Relaxed structures from a DFT study of dicobalt hexacarbonyl tert-butylacetylene adsorbed on bare TiN(111), ending in Ti

They can include metastable forms and reference structures, such as a clean host or a free molecule. Learned potentials proposed many of the starting structures, and made any amorphous part.

A slab (C12Co2H10N57O25Ti76, net moment 5 μB), relaxed in r2SCAN+rVV10 with the first 76 atoms held:
182
Lattice="13.0203 0 0 -6.5102 11.2759 0 0 0 32" pbc="T T F"
O 1.713 0.198 5
O 6.853 0.791 5
O 11.992 1.385 5
O 4.112 1.978 5
O 9.251 2.572 5
O 1.371 3.165 5
O 6.51 3.759 5
O -1.371 4.352 5
O 3.769 4.946 5
O 8.909 5.539 5
O 1.028 6.133 5
O 6.168 6.726 5
O -1.713 7.319 5
O 3.426 7.913 5
O -4.454 8.506 5
O 0.685 9.1 5
O 5.825 9.693 5
O -2.056 10.287 5
O 3.084 10.88 5
Ti 3.426 0.396 5.95
Ti 8.566 0.989 5.95
Ti 0.685 1.583 5.95
Ti 5.825 2.176 5.95
Ti 10.964 2.769 5.95
Ti 3.084 3.363 5.95
Ti 8.223 3.957 5.95
Ti 0.343 4.55 5.95
Ti 5.482 5.143 5.95
Ti -2.398 5.737 5.95
Ti 2.741 6.33 5.95
Ti 7.881 6.924 5.95
Ti 0 7.517 5.95
Ti 5.14 8.111 5.95
Ti -2.741 8.704 5.95
Ti 2.398 9.298 5.95
Ti -5.482 9.891 5.95
Ti -0.343 10.485 5.95
Ti 4.797 11.078 5.95
N 0 0 7.17
N 5.14 0.594 7.17
N 10.279 1.187 7.17
N 2.398 1.78 7.17
N 7.538 2.374 7.17
N -0.343 2.967 7.17
N 4.797 3.561 7.17
N 9.937 4.154 7.17
N 2.056 4.748 7.17
N 7.195 5.341 7.17
N -0.685 5.935 7.17
N 4.454 6.528 7.17
N -3.426 7.122 7.17
N 1.713 7.715 7.17
N 6.853 8.309 7.17
N -1.028 8.902 7.17
N 4.112 9.495 7.17
N -3.769 10.089 7.17
N 1.371 10.682 7.17
Ti 1.713 0.198 8.389
Ti 6.853 0.791 8.389
Ti 11.992 1.385 8.389
Ti 4.112 1.978 8.389
Ti 9.251 2.572 8.389
Ti 1.371 3.165 8.389
Ti 6.51 3.759 8.389
Ti -1.371 4.352 8.389
Ti 3.769 4.946 8.389
Ti 8.909 5.539 8.389
Ti 1.028 6.133 8.389
Ti 6.168 6.726 8.389
Ti -1.713 7.319 8.389
Ti 3.426 7.913 8.389
Ti -4.454 8.506 8.389
Ti 0.685 9.1 8.389
Ti 5.825 9.693 8.389
Ti -2.056 10.287 8.389
Ti 3.084 10.88 8.389
N 3.447 0.386 9.632
N 8.581 0.997 9.627
N 0.685 1.578 9.62
N 5.838 2.159 9.631
N 10.952 2.777 9.627
N 3.089 3.353 9.611
N 8.207 3.956 9.633
N 0.335 4.548 9.611
N 5.48 5.144 9.627
N -2.416 5.737 9.62
N 2.748 6.331 9.622
N 7.863 6.929 9.633
N -0.003 7.522 9.619
N 5.142 8.122 9.637
N -2.743 8.705 9.635
N 2.413 9.312 9.628
N -5.48 9.901 9.64
N -0.33 10.48 9.635
N 4.807 11.092 9.64
Ti 2.399 1.751 10.838
Ti -0.356 2.951 10.839
Ti 4.818 3.546 10.822
Ti 2.062 4.739 10.784
Ti -0.703 5.949 10.819
Ti 1.719 7.73 10.793
Ti 0.009 0.026 10.896
Ti 5.171 0.553 10.897
Ti 10.285 1.216 10.892
Ti 7.545 2.359 10.869
Ti 9.903 4.161 10.868
Ti 7.176 5.345 10.866
Ti 4.478 6.54 10.857
Ti -3.452 7.117 10.861
Ti 6.851 8.338 10.883
Ti -1.03 8.91 10.852
Ti 4.135 9.525 10.883
Ti -3.758 10.1 10.883
Ti 1.399 10.71 10.861
N 1.369 3.164 11.947
N 4.13 1.977 12.018
N -1.375 4.372 12.017
N 3.74 4.945 12.028
N 1.009 6.117 12.008
N 0.696 9.079 12.013
N 1.747 0.21 12.111
N 6.869 0.76 12.114
N 11.987 1.417 12.119
N 9.264 2.585 12.11
N 6.51 3.753 12.08
N 8.883 5.54 12.083
N 6.158 6.709 12.116
N -1.739 7.319 12.063
N 3.436 7.925 12.075
N -4.456 8.518 12.099
N 5.827 9.698 12.127
N -2.034 10.289 12.127
N 3.103 10.899 12.107
Ti 8.563 1.005 13.205
Ti 0.732 1.676 13.221
Ti 5.8 2.195 13.249
Ti 3.022 3.332 13.197
Ti 8.206 3.955 13.189
Ti 0.369 4.477 13.223
Ti -2.363 5.737 13.242
Ti 2.655 6.381 13.226
Ti 7.894 6.911 13.192
Ti -2.741 8.709 13.194
Ti 2.336 9.243 13.225
Ti -5.469 9.92 13.209
Ti 4.807 11.105 13.209
Ti 3.482 0.481 13.268
Ti 11.01 2.888 13.269
Ti 5.315 5.035 13.303
Ti -0.041 7.362 13.297
Ti 5.125 8.031 13.317
Ti -0.26 10.354 13.275
C 1.639 7.725 14.525
O 4.254 2.133 14.609
C 4.622 3.461 14.584
O -1.336 4.601 14.622
C -0.639 5.786 14.579
O 0.835 8.861 14.618
C 1.309 3.042 14.697
C 4.417 6.443 14.768
H 0.983 2.04 15.124
Co 1.16 5.983 15.249
O 4.818 7.55 15.244
Co 3.568 4.91 15.291
C 1.606 4 15.701
H 2.333 1.531 16.642
H -0.229 1.958 16.613
C 0.782 6.796 16.773
H -0.821 3.596 16.939
C 4.177 5.083 16.932
C 1.344 3.428 17.149
C -0.083 2.847 17.231
C 2.354 2.299 17.418
H 3.374 2.681 17.477
O 0.471 7.512 17.612
O 4.767 5.235 17.903
H 2.252 5.149 18.177
H -0.286 2.554 18.264
C 1.435 4.442 18.29
H 2.116 1.817 18.369
H 0.509 5.006 18.387
H 1.585 3.91 19.232

A slab (C12Co2H10N57O25Ti76, net moment 4.3 μB), relaxed in r2SCAN+rVV10 with the first 76 atoms held:
182
Lattice="13.0203 0 0 -6.5102 11.2759 0 0 0 32" pbc="T T F"
O 1.713 0.198 5
O 6.853 0.791 5
O 11.992 1.385 5
O 4.112 1.978 5
O 9.251 2.572 5
O 1.371 3.165 5
O 6.51 3.759 5
O -1.371 4.352 5
O 3.769 4.946 5
O 8.909 5.539 5
O 1.028 6.133 5
O 6.168 6.726 5
O -1.713 7.319 5
O 3.426 7.913 5
O -4.454 8.506 5
O 0.685 9.1 5
O 5.825 9.693 5
O -2.056 10.287 5
O 3.084 10.88 5
Ti 3.426 0.396 5.95
Ti 8.566 0.989 5.95
Ti 0.685 1.583 5.95
Ti 5.825 2.176 5.95
Ti 10.964 2.769 5.95
Ti 3.084 3.363 5.95
Ti 8.223 3.957 5.95
Ti 0.343 4.55 5.95
Ti 5.482 5.143 5.95
Ti -2.398 5.737 5.95
Ti 2.741 6.33 5.95
Ti 7.881 6.924 5.95
Ti 0 7.517 5.95
Ti 5.14 8.111 5.95
Ti -2.741 8.704 5.95
Ti 2.398 9.298 5.95
Ti -5.482 9.891 5.95
Ti -0.343 10.485 5.95
Ti 4.797 11.078 5.95
N 0 0 7.17
N 5.14 0.594 7.17
N 10.279 1.187 7.17
N 2.398 1.78 7.17
N 7.538 2.374 7.17
N -0.343 2.967 7.17
N 4.797 3.561 7.17
N 9.937 4.154 7.17
N 2.056 4.748 7.17
N 7.195 5.341 7.17
N -0.685 5.935 7.17
N 4.454 6.528 7.17
N -3.426 7.122 7.17
N 1.713 7.715 7.17
N 6.853 8.309 7.17
N -1.028 8.902 7.17
N 4.112 9.495 7.17
N -3.769 10.089 7.17
N 1.371 10.682 7.17
Ti 1.713 0.198 8.389
Ti 6.853 0.791 8.389
Ti 11.992 1.385 8.389
Ti 4.112 1.978 8.389
Ti 9.251 2.572 8.389
Ti 1.371 3.165 8.389
Ti 6.51 3.759 8.389
Ti -1.371 4.352 8.389
Ti 3.769 4.946 8.389
Ti 8.909 5.539 8.389
Ti 1.028 6.133 8.389
Ti 6.168 6.726 8.389
Ti -1.713 7.319 8.389
Ti 3.426 7.913 8.389
Ti -4.454 8.506 8.389
Ti 0.685 9.1 8.389
Ti 5.825 9.693 8.389
Ti -2.056 10.287 8.389
Ti 3.084 10.88 8.389
N 3.422 0.391 9.624
N 8.555 0.995 9.62
N 0.7 1.585 9.625
N 5.817 2.179 9.626
N 10.961 2.772 9.63
N 3.091 3.365 9.627
N 8.21 3.967 9.634
N 0.351 4.55 9.622
N 5.486 5.159 9.643
N -2.391 5.727 9.63
N 2.76 6.347 9.628
N 7.888 6.916 9.642
N 0.011 7.512 9.625
N 5.14 8.121 9.628
N -2.732 8.683 9.624
N 2.393 9.306 9.617
N -5.481 9.886 9.622
N -0.35 10.476 9.62
N 4.792 11.089 9.625
Ti 0.011 0.012 10.806
Ti 5.128 0.587 10.838
Ti 2.429 1.79 10.846
Ti -0.335 2.959 10.819
Ti 4.819 3.576 10.848
Ti 2.067 4.775 10.819
Ti -0.676 5.936 10.845
Ti 6.852 8.292 10.834
Ti 4.089 9.511 10.847
Ti -3.751 10.063 10.809
Ti 10.248 1.2 10.851
Ti 7.519 2.383 10.868
Ti 9.908 4.15 10.86
Ti 7.182 5.353 10.912
Ti 4.479 6.578 10.89
Ti -3.396 7.08 10.886
Ti 1.727 7.73 10.861
Ti -1.018 8.885 10.856
Ti 1.351 10.69 10.861
N -1.352 4.334 12.007
N 3.77 4.966 12.039
N -4.426 8.491 12.019
N 5.813 9.719 11.992
N 1.705 0.194 12.069
N 6.844 0.792 12.078
N 11.976 1.389 12.061
N 4.102 1.949 12.072
N 9.226 2.577 12.085
N 1.381 3.144 12.077
N 6.493 3.791 12.116
N 8.922 5.548 12.128
N 1.049 6.155 12.066
N 6.169 6.748 12.142
N -1.692 7.285 12.097
N 3.442 7.947 12.098
N 0.691 9.087 12.067
N -2.054 10.262 12.069
N 3.058 10.89 12.066
Ti 8.581 0.995 13.183
Ti 5.804 2.138 13.163
Ti 11.01 2.798 13.22
Ti 8.21 3.973 13.195
Ti 2.748 6.306 13.242
Ti 0.005 7.535 13.179
Ti -2.759 8.709 13.233
Ti 2.387 9.306 13.183
Ti -5.5 9.871 13.235
Ti -0.36 10.482 13.18
Ti 4.822 11.078 13.21
Ti 3.35 0.287 13.31
Ti 3.054 3.292 13.251
Ti 0.46 4.556 13.282
Ti 5.382 5.149 13.268
Ti -2.288 5.629 13.276
Ti 7.911 6.996 13.257
Ti 5.178 8.223 13.26
Ti 0.547 1.567 13.429
H 5.188 0.579 14.137
C -0.424 3.122 14.592
O -1.283 4.22 14.591
C 2.126 4.733 14.561
O -4.305 8.718 14.646
O 5.833 9.849 14.582
C -3.841 10.013 14.595
C 6.432 11.114 14.578
C 2.585 1.767 14.718
O 3.475 4.933 14.663
Co 1.613 0.154 15.368
Co 1.305 3.149 15.396
C 2.592 1.794 16.087
H 5.014 3.058 16.143
H 5.028 0.514 16.28
C 0.882 3.989 16.867
C -5.235 10.578 16.856
C 4.452 3.085 17.084
H 3.854 3.997 17.093
C 4.474 0.592 17.217
C 3.572 1.835 17.233
H -2.613 10.952 17.349
O 0.558 4.593 17.784
O -5.487 9.985 17.802
H 5.169 3.127 17.906
H 5.195 0.664 18.034
C 2.842 1.893 18.578
H 2.175 1.039 18.703
H 2.257 2.805 18.677
H 3.575 1.872 19.387

A slab (C12Co2H10N57O25Ti76, net moment 6 μB), relaxed in r2SCAN+rVV10 with the first 76 atoms held:
182
Lattice="13.0203 0 0 -6.5102 11.2759 0 0 0 32" pbc="T T F"
O 1.713 0.198 5
O 6.853 0.791 5
O 11.992 1.385 5
O 4.112 1.978 5
O 9.251 2.572 5
O 1.371 3.165 5
O 6.51 3.759 5
O -1.371 4.352 5
O 3.769 4.946 5
O 8.909 5.539 5
O 1.028 6.133 5
O 6.168 6.726 5
O -1.713 7.319 5
O 3.426 7.913 5
O -4.454 8.506 5
O 0.685 9.1 5
O 5.825 9.693 5
O -2.056 10.287 5
O 3.084 10.88 5
Ti 3.426 0.396 5.95
Ti 8.566 0.989 5.95
Ti 0.685 1.583 5.95
Ti 5.825 2.176 5.95
Ti 10.964 2.769 5.95
Ti 3.084 3.363 5.95
Ti 8.223 3.957 5.95
Ti 0.343 4.55 5.95
Ti 5.482 5.143 5.95
Ti -2.398 5.737 5.95
Ti 2.741 6.33 5.95
Ti 7.881 6.924 5.95
Ti 0 7.517 5.95
Ti 5.14 8.111 5.95
Ti -2.741 8.704 5.95
Ti 2.398 9.298 5.95
Ti -5.482 9.891 5.95
Ti -0.343 10.485 5.95
Ti 4.797 11.078 5.95
N 0 0 7.17
N 5.14 0.594 7.17
N 10.279 1.187 7.17
N 2.398 1.78 7.17
N 7.538 2.374 7.17
N -0.343 2.967 7.17
N 4.797 3.561 7.17
N 9.937 4.154 7.17
N 2.056 4.748 7.17
N 7.195 5.341 7.17
N -0.685 5.935 7.17
N 4.454 6.528 7.17
N -3.426 7.122 7.17
N 1.713 7.715 7.17
N 6.853 8.309 7.17
N -1.028 8.902 7.17
N 4.112 9.495 7.17
N -3.769 10.089 7.17
N 1.371 10.682 7.17
Ti 1.713 0.198 8.389
Ti 6.853 0.791 8.389
Ti 11.992 1.385 8.389
Ti 4.112 1.978 8.389
Ti 9.251 2.572 8.389
Ti 1.371 3.165 8.389
Ti 6.51 3.759 8.389
Ti -1.371 4.352 8.389
Ti 3.769 4.946 8.389
Ti 8.909 5.539 8.389
Ti 1.028 6.133 8.389
Ti 6.168 6.726 8.389
Ti -1.713 7.319 8.389
Ti 3.426 7.913 8.389
Ti -4.454 8.506 8.389
Ti 0.685 9.1 8.389
Ti 5.825 9.693 8.389
Ti -2.056 10.287 8.389
Ti 3.084 10.88 8.389
N 3.429 0.399 9.62
N 8.565 1 9.641
N 0.681 1.585 9.633
N 5.841 2.184 9.631
N 10.966 2.78 9.64
N 3.099 3.357 9.631
N 8.233 3.968 9.642
N 0.363 4.541 9.632
N 5.499 5.149 9.627
N -2.395 5.736 9.627
N 2.753 6.31 9.628
N 7.868 6.93 9.623
N 0.006 7.508 9.616
N 5.12 8.109 9.628
N -2.747 8.704 9.616
N 2.391 9.3 9.628
N -5.501 9.894 9.617
N -0.335 10.485 9.627
N 4.777 11.084 9.632
Ti 5.154 0.6 10.806
Ti 2.395 1.786 10.841
Ti -0.681 5.907 10.835
Ti -3.443 7.105 10.824
Ti 1.74 7.694 10.814
Ti -1.02 8.891 10.779
Ti -3.795 10.107 10.804
Ti 10.278 1.216 10.881
Ti 7.558 2.403 10.89
Ti -0.335 2.984 10.883
Ti 4.828 3.583 10.858
Ti 9.946 4.18 10.89
Ti 2.092 4.701 10.889
Ti 7.204 5.367 10.889
Ti 4.46 6.51 10.863
Ti 6.815 8.316 10.855
Ti 4.087 9.499 10.865
Ti 1.388 10.697 10.861
Ti 6.483 11.274 10.856
N 4.123 1.95 12.011
N 1.055 6.126 12.006
N -1.71 7.323 11.969
N -4.472 8.528 11.995
N 0.661 9.097 12.05
N -2.079 10.266 12.041
N 1.681 0.195 12.058
N 6.858 0.789 12.1
N 11.989 1.399 12.095
N 9.256 2.585 12.129
N 1.392 3.167 12.119
N 6.53 3.777 12.106
N -1.347 4.382 12.114
N 3.791 4.909 12.106
N 8.917 5.576 12.111
N 6.175 6.739 12.098
N 3.428 7.899 12.071
N 5.795 9.693 12.074
N 3.078 10.869 12.103
Ti 0.682 1.589 13.185
Ti 5.763 2.125 13.227
Ti 10.986 2.812 13.212
Ti 8.237 4.003 13.214
Ti 5.485 5.158 13.198
Ti -2.359 5.835 13.245
Ti 2.711 6.337 13.233
Ti -0.046 7.502 13.225
Ti 5.123 8.111 13.18
Ti -2.735 8.653 13.211
Ti -5.455 9.88 13.228
Ti 4.812 11.066 13.187
Ti 3.372 0.263 13.287
Ti 8.561 0.919 13.302
Ti 3.17 3.23 13.273
Ti 0.406 4.633 13.263
Ti 7.916 7.04 13.255
Ti 2.272 9.215 13.292
Ti -0.441 10.528 13.33
C 5.018 0.654 14.548
O 4.227 1.805 14.601
O 1.136 6.272 14.595
O -1.7 7.384 14.556
C 1.601 7.582 14.59
O -4.394 8.695 14.596
C -3.782 9.944 14.575
C -1.15 8.687 14.758
C 1.465 10.63 14.789
O 8.289 0.511 15.229
Co 0.635 9.063 15.252
Co -2.101 10.244 15.32
H -3.332 7.204 16.517
H 7.827 8.865 16.948
C 0.622 8.989 16.995
C -2.252 11.049 17.062
C -2.66 9.852 17.153
H 4.479 0.744 17.465
H -1.845 7.24 17.47
C -2.926 7.385 17.512
C -3.279 8.792 17.996
C -4.805 8.985 17.959
O 0.605 8.934 18.142
H -3.348 6.646 18.197
H -5.08 9.977 18.323
H 7.743 8.236 18.6
C -2.775 8.991 19.435
H -1.694 8.862 19.489
H -3.024 9.99 19.797
H -3.248 8.256 20.091

A slab (C12Co2H10N57O25Ti76), relaxed in rev-vdW-DF2 with the first 76 atoms held:
182
Lattice="13.0385 0 0 -6.5193 11.2917 0 0 0 32.0448" pbc="T T F"
O 1.715 0.198 5.007
O 6.863 0.792 5.007
O 12.009 1.387 5.007
O 4.118 1.981 5.007
O 9.264 2.576 5.007
O 1.373 3.169 5.007
O 6.519 3.764 5.007
O -1.373 4.358 5.007
O 3.774 4.953 5.007
O 8.921 5.547 5.007
O 1.029 6.142 5.007
O 6.177 6.735 5.007
O -1.715 7.329 5.007
O 3.431 7.924 5.007
O -4.46 8.518 5.007
O 0.686 9.113 5.007
O 5.833 9.707 5.007
O -2.059 10.301 5.007
O 3.088 10.895 5.007
Ti 3.431 0.397 5.958
Ti 8.578 0.99 5.958
Ti 0.686 1.585 5.958
Ti 5.833 2.179 5.958
Ti 10.979 2.773 5.958
Ti 3.088 3.368 5.958
Ti 8.234 3.962 5.958
Ti 0.344 4.556 5.958
Ti 5.49 5.15 5.958
Ti -2.401 5.745 5.958
Ti 2.745 6.339 5.958
Ti 7.892 6.934 5.958
Ti 0 7.527 5.958
Ti 5.147 8.122 5.958
Ti -2.745 8.716 5.958
Ti 2.401 9.311 5.958
Ti -5.49 9.905 5.958
Ti -0.344 10.5 5.958
Ti 4.804 11.094 5.958
N 0 0 7.18
N 5.147 0.595 7.18
N 10.293 1.189 7.18
N 2.401 1.782 7.18
N 7.549 2.377 7.18
N -0.344 2.971 7.18
N 4.804 3.566 7.18
N 9.951 4.16 7.18
N 2.059 4.755 7.18
N 7.205 5.348 7.18
N -0.686 5.943 7.18
N 4.46 6.537 7.18
N -3.431 7.132 7.18
N 1.715 7.726 7.18
N 6.863 8.321 7.18
N -1.029 8.915 7.18
N 4.118 9.508 7.18
N -3.774 10.103 7.18
N 1.373 10.697 7.18
Ti 1.715 0.198 8.401
Ti 6.863 0.792 8.401
Ti 12.009 1.387 8.401
Ti 4.118 1.981 8.401
Ti 9.264 2.576 8.401
Ti 1.373 3.169 8.401
Ti 6.519 3.764 8.401
Ti -1.373 4.358 8.401
Ti 3.774 4.953 8.401
Ti 8.921 5.547 8.401
Ti 1.029 6.142 8.401
Ti 6.177 6.735 8.401
Ti -1.715 7.329 8.401
Ti 3.431 7.924 8.401
Ti -4.46 8.518 8.401
Ti 0.686 9.113 8.401
Ti 5.833 9.707 8.401
Ti -2.059 10.301 8.401
Ti 3.088 10.895 8.401
N 3.452 0.385 9.646
N 8.592 0.998 9.639
N 0.685 1.578 9.633
N 5.846 2.16 9.644
N 10.966 2.78 9.64
N 3.091 3.359 9.625
N 8.218 3.961 9.646
N 0.337 4.556 9.625
N 5.487 5.153 9.641
N -2.421 5.746 9.635
N 2.751 6.338 9.636
N 7.873 6.94 9.645
N -0.003 7.534 9.635
N 5.149 8.133 9.65
N -2.748 8.717 9.647
N 2.416 9.324 9.641
N -0.33 10.494 9.647
N -5.486 9.914 9.654
N 4.813 11.108 9.651
Ti 4.824 3.55 10.833
Ti 2.065 4.749 10.811
Ti -0.704 5.958 10.831
Ti 1.722 7.738 10.813
Ti 0.01 0.021 10.906
Ti 5.181 0.553 10.912
Ti 10.3 1.217 10.904
Ti 2.401 1.752 10.851
Ti 7.555 2.359 10.884
Ti -0.357 2.954 10.851
Ti 9.915 4.164 10.883
Ti 7.189 5.356 10.88
Ti 4.485 6.545 10.877
Ti -3.458 7.128 10.874
Ti 6.855 8.347 10.904
Ti -1.035 8.925 10.868
Ti 4.14 9.541 10.899
Ti -3.761 10.112 10.899
Ti 1.402 10.724 10.877
N 4.135 1.979 12.039
N 1.37 3.167 11.967
N -1.377 4.378 12.037
N 1.013 6.125 12.032
N 0.697 9.086 12.036
N 1.75 0.211 12.142
N 6.881 0.757 12.148
N 12.005 1.42 12.148
N 9.274 2.592 12.14
N 6.517 3.759 12.1
N 3.745 4.949 12.052
N 8.894 5.55 12.113
N -1.74 7.333 12.085
N 3.439 7.931 12.085
N -4.465 8.528 12.127
N 3.107 10.914 12.131
N 6.165 6.719 12.161
N 5.832 9.714 12.161
N -2.033 10.303 12.16
Ti 8.584 1.008 13.207
Ti 0.733 1.684 13.232
Ti 3.024 3.337 13.206
Ti 8.207 3.966 13.2
Ti 0.367 4.489 13.227
Ti -2.364 5.746 13.244
Ti 7.902 6.928 13.203
Ti -2.746 8.717 13.201
Ti 2.346 9.256 13.234
Ti -5.474 9.933 13.217
Ti 4.811 11.12 13.214
Ti 3.488 0.484 13.276
Ti 5.805 2.2 13.254
Ti 11.026 2.887 13.28
Ti 5.32 5.033 13.306
Ti 2.674 6.397 13.261
Ti -0.032 7.366 13.305
Ti 5.11 8.049 13.324
Ti -0.253 10.367 13.282
O 4.261 2.128 14.641
C 4.628 3.459 14.604
O -1.349 4.601 14.65
C -0.647 5.784 14.604
C 1.638 7.746 14.565
C 1.312 3.062 14.723
O 0.843 8.886 14.651
C 4.397 6.46 14.794
H 0.965 2.048 15.138
Co 3.567 4.907 15.317
Co 1.146 5.997 15.284
O 4.971 7.494 15.272
C 1.611 4.005 15.742
H -0.288 2.028 16.634
H 2.262 1.49 16.663
C 0.73 6.801 16.816
H -0.826 3.683 17.023
C 4.244 5.023 16.95
C 1.347 3.434 17.191
C -0.101 2.897 17.282
C 2.326 2.265 17.442
H 3.368 2.614 17.48
O 0.38 7.517 17.652
O 4.89 5.133 17.901
H 2.323 5.139 18.202
H -0.299 2.575 18.316
C 1.49 4.441 18.339
H 2.089 1.79 18.405
H 0.572 5.027 18.47
H 1.661 3.9 19.282

A slab (C12Co2H10N57O25Ti76), relaxed in vdW-DF2 with the first 76 atoms held:
182
Lattice="13.3432 0 0 -6.6716 11.5556 0 0 0 32.7936" pbc="T T F"
O 1.756 0.203 5.124
O 7.023 0.811 5.124
O 12.289 1.419 5.124
O 4.214 2.027 5.124
O 9.48 2.636 5.124
O 1.405 3.243 5.124
O 6.671 3.852 5.124
O -1.405 4.46 5.124
O 3.862 5.069 5.124
O 9.13 5.676 5.124
O 1.054 6.285 5.124
O 6.321 6.893 5.124
O -1.756 7.5 5.124
O 3.511 8.109 5.124
O -4.564 8.717 5.124
O 0.702 9.326 5.124
O 5.97 9.933 5.124
O -2.107 10.542 5.124
O 3.16 11.15 5.124
Ti 3.511 0.406 6.098
Ti 8.778 1.014 6.098
Ti 0.702 1.622 6.098
Ti 5.97 2.23 6.098
Ti 11.236 2.838 6.098
Ti 3.16 3.446 6.098
Ti 8.427 4.055 6.098
Ti 0.351 4.663 6.098
Ti 5.618 5.271 6.098
Ti -2.457 5.879 6.098
Ti 2.809 6.487 6.098
Ti 8.076 7.096 6.098
Ti 0 7.703 6.098
Ti 5.267 8.312 6.098
Ti -2.809 8.92 6.098
Ti 2.458 9.529 6.098
Ti -5.618 10.136 6.098
Ti -0.352 10.745 6.098
Ti 4.916 11.353 6.098
N 0 0 7.348
N 5.268 0.609 7.348
N 10.534 1.216 7.348
N 2.458 1.824 7.348
N 7.725 2.433 7.348
N -0.352 3.041 7.348
N 4.916 3.649 7.348
N 10.183 4.257 7.348
N 2.107 4.866 7.348
N 7.373 5.473 7.348
N -0.702 6.082 7.348
N 4.564 6.69 7.348
N -3.511 7.299 7.348
N 1.756 7.906 7.348
N 7.023 8.515 7.348
N -1.054 9.123 7.348
N 4.214 9.73 7.348
N -3.862 10.339 7.348
N 1.405 10.947 7.348
Ti 1.756 0.203 8.597
Ti 7.023 0.811 8.597
Ti 12.289 1.419 8.597
Ti 4.214 2.027 8.597
Ti 9.48 2.636 8.597
Ti 1.405 3.243 8.597
Ti 6.671 3.852 8.597
Ti -1.405 4.46 8.597
Ti 3.862 5.069 8.597
Ti 9.13 5.676 8.597
Ti 1.054 6.285 8.597
Ti 6.321 6.893 8.597
Ti -1.756 7.5 8.597
Ti 3.511 8.109 8.597
Ti -4.564 8.717 8.597
Ti 0.702 9.326 8.597
Ti 5.97 9.933 8.597
Ti -2.107 10.542 8.597
Ti 3.16 11.15 8.597
N 0.347 4.663 9.85
N 3.532 0.397 9.869
N 8.794 1.022 9.859
N 0.703 1.619 9.857
N 5.98 2.213 9.866
N 11.226 2.845 9.862
N 3.164 3.44 9.85
N 8.411 4.055 9.866
N 5.612 5.272 9.867
N -2.474 5.88 9.856
N 2.813 6.486 9.865
N 8.056 7.102 9.866
N -0.001 7.706 9.859
N 5.267 8.32 9.876
N -2.809 8.922 9.868
N 2.473 9.54 9.864
N -5.614 10.148 9.873
N -0.338 10.74 9.871
N 4.926 11.366 9.874
Ti 2.459 1.792 11.107
Ti 7.732 2.416 11.127
Ti -0.364 3.023 11.108
Ti 4.938 3.629 11.087
Ti 10.147 4.263 11.132
Ti 2.116 4.858 11.068
Ti 7.353 5.481 11.129
Ti -0.718 6.096 11.091
Ti 4.592 6.699 11.143
Ti -3.536 7.293 11.119
Ti 1.762 7.925 11.061
Ti 7.018 8.552 11.147
Ti -1.053 9.134 11.118
Ti -3.851 10.351 11.144
Ti 1.44 10.978 11.126
Ti 0.012 0.026 11.153
Ti 5.304 0.562 11.171
Ti 10.543 1.249 11.153
Ti 4.237 9.761 11.156
N 4.233 2.025 12.318
N 1.403 3.243 12.252
N -1.413 4.479 12.315
N 3.831 5.067 12.341
N 1.031 6.265 12.32
N 0.72 9.307 12.306
N 1.789 0.218 12.425
N 7.043 0.775 12.423
N 12.289 1.451 12.433
N 9.49 2.649 12.416
N 6.675 3.844 12.378
N 9.099 5.68 12.385
N 6.314 6.877 12.433
N -1.784 7.503 12.364
N 3.524 8.117 12.381
N -4.568 8.73 12.404
N 5.971 9.944 12.441
N -2.08 10.545 12.437
N 3.183 11.169 12.41
Ti 8.777 1.028 13.506
Ti 3.093 3.424 13.536
Ti 8.401 4.054 13.496
Ti 8.087 7.091 13.495
Ti -2.81 8.928 13.494
Ti -5.601 10.166 13.517
Ti 4.922 11.381 13.512
Ti 3.571 0.493 13.584
Ti 0.75 1.725 13.552
Ti 5.954 2.252 13.57
Ti 11.276 2.957 13.588
Ti 0.376 4.582 13.561
Ti 5.439 5.133 13.639
Ti -2.437 5.883 13.562
Ti 2.71 6.547 13.589
Ti 5.257 8.238 13.645
Ti 2.403 9.471 13.554
Ti -0.248 10.587 13.601
Ti -0.057 7.511 13.65
C 4.758 3.533 14.936
C -0.685 5.924 14.938
C 1.666 7.922 14.875
O 4.39 2.189 14.991
O -1.401 4.739 15.002
O 0.862 9.078 14.984
C 1.336 3.143 15.108
C 4.547 6.582 15.136
H 1.053 2.104 15.474
O 5.016 7.673 15.616
Co 3.71 5.024 15.728
Co 1.171 6.111 15.675
C 1.519 4.063 16.155
H -0.32 2.009 16.991
H 2.259 1.546 17.119
C 0.833 6.983 17.253
H -0.934 3.624 17.378
C 4.286 5.172 17.442
C 1.251 3.464 17.607
C -0.194 2.868 17.652
C 2.279 2.323 17.887
H 3.298 2.71 17.941
O 0.571 7.727 18.095
O 4.826 5.3 18.455
H -0.411 2.532 18.669
H 2.207 5.116 18.725
H 2.045 1.85 18.843
C 1.331 4.476 18.774
H 0.444 5.108 18.809
H 1.371 3.929 19.719
